* orthorhombic Ti2S [Pnma, orthorhombic]: r²SCAN average Bader volume of Ti 12.3 Å^3, average Bader volume of S 19.1 Å^3
* FeCoRuAl [F-43m]: r²SCAN electronic density of states at the Fermi level N(E_F) 0.58 per eV per atom
* tetragonal WInYO6 [P42nm, tetragonal]: r²SCAN K/G 2.48, longitudinal elastic wave velocity (v_l) 6.39 km/s, transverse elastic wave velocity v_t 3.27 km/s, average elastic wave velocity v_m 3.67 km/s, Debye temperature 465 K, κ_ph,min 1.3 W/(m·K)
* cubic ZrFeSr2O6 [Fm-3m, cubic]: r2SCAN+U ratio of absorption cross-section to particle volume for a small sphere suspended in water at wavelengths of 400 to 700 nm 4.1 μm²/μm³, ratio of absorption cross-section to particle volume for a small sphere suspended in water at wavelengths of 700 to 1350 nm 25 μm²/μm³
* Ce2ThS5 [Pnma]: r²SCAN E_hull 0.0 meV/atom, cohesive energy (E_coh) 5.99 eV atom⁻¹, ρ_calc 5.83 g/cm^3, DFT+SOC formation energy -2.401 eV atom⁻¹
* monoclinic Au3Sc4Y2C3 [C2/c, monoclinic]: r²SCAN density of states at the Fermi level with spin-orbit coupling 0.61 per eV per atom
* tetragonal Bi2NiSc4 [I4/mcm, tetragonal]: r²SCAN Sc–Ni nearest-neighbor distance 2.70 Å, Sc–Bi nearest-neighbor distance 3.04 Å
* orthorhombic RuLa5Ge2 [Pbam, orthorhombic]: r²SCAN C11 66.1 GPa, C12 37.1 GPa, C13 36.8 GPa, C22 90.5 GPa, C23 43.2 GPa, C33 95.9 GPa
* cubic GaPdCoSc [F-43m, cubic]: r2SCAN + spin-orbit coupling orbital moment of Co for c-axis magnetisation 0.051 μ_B, orbital moment of Pd for c-axis magnetisation 0.009 μ_B, orbital moment μ_L of Co for spins parallel to the a axis 0.054 μ_B, orbital moment μ_L of Pd for spins parallel to the a axis 0.002 μ_B
* orthorhombic TiCr2BiO8 [Cmmm, orthorhombic]: r²SCAN Curie point 224 K, T_MF 405 K, Weiss temperature 405 K, width of the magnon spectrum 152 meV
* BaCa3Pd [Pm-3m]: r²SCAN Drude plasma frequency 2.83 eV, Fermi-surface rms average of v_F 4.03 ×10⁵ m/s, ρ_0λ product 27.2 ×10⁻¹⁶ Ω m², spin polarization P of the electric current -14 %
* rhombohedral CeK3Cl6 [R-3, rhombohedral]: r2SCAN+U shifted to the HSE06 gap ordinary refractive index at 589 nm 1.51, index of refraction along c at a wavelength of 589 nm 1.50
* Mn2FeAl [Pmm2]: r²SCAN ρλ along the worst axis 122 ×10⁻¹⁶ Ω m²
* orthorhombic Ni9La3Si2 [Immm, orthorhombic]: r²SCAN ratio of absorption cross-section to particle volume for a small sphere suspended in water at wavelengths of 400 to 700 nm 17 μm²/μm³, ratio of absorption cross-section to particle volume for a small sphere suspended in water at wavelengths of 700 to 1350 nm 4.3 μm²/μm³
* BaMg30MnO32 [P4/mmm]: r2SCAN+U saturation magnetic polarisation J_s 0.093 T
* tetragonal Ni2Mg2H5 [P4/mmm, tetragonal]: r²SCAN volume per atom 7.8 Å³ per atom
* SrRhIrB2 [I-4m2]: r²SCAN C11 297 GPa, C12 109 GPa, C13 29.8 GPa, C33 130 GPa, C44 37.3 GPa, C66 153 GPa
* monoclinic CuLa2Te4 [P21, monoclinic]: HSE calculated energy band gap 0.00 eV
* tetragonal Al2ZnRh4Sc [P4/mmm, tetragonal]: r²SCAN (remark: metallic, and in good metals electrons carry most of the heat) K/G 1.95, longitudinal elastic wave velocity (v_l) 6.14 km/s, transverse elastic wave velocity v_t 3.39 km/s, average elastic wave velocity v_m 3.77 km/s, Debye temperature 467 K, κ_ph,min 1.2 W/(m·K)
* triclinic ZnAu2(CN)8·8H2O [P-1, triclinic]: r2SCAN+rVV10 B_0 20 GPa
* orthorhombic Zn2VO5H [Pnma, orthorhombic]: r²SCAN electron DOS effective mass 6.2 m0, effective density of states in the conduction band at 300 K 3.9e+20 per cm³, energy separation between the two lowest conduction bands 0.00 eV, effective mass of holes 2.5 m0, effective hole mass for density of states calculations 3.1 m0, N_V (300 K) 1.4e+20 per cm³
* Rb6KO4 [P63mc]: r²SCAN Curie point 55 K, T_MF 84 K, Weiss temperature 83 K, width of the magnon spectrum 353 meV
* Hf2CoIr [P4/mmm]: r²SCAN imaginary part of the interband dielectric function at 0.5 eV 44, imaginary part of the interband dielectric function at 0.75 eV 23, imaginary part of the interband dielectric function at 1 eV 18, imaginary part of the interband dielectric function at 1.25 eV 19, imaginary part of the interband dielectric function at 1.5 eV 24, imaginary part of the interband dielectric function at 2 eV 15
* InRhSbO6 [P-31c]: r²SCAN saturation magnetic polarisation J_s 0.11 T, spin polarization at the Fermi level -100 %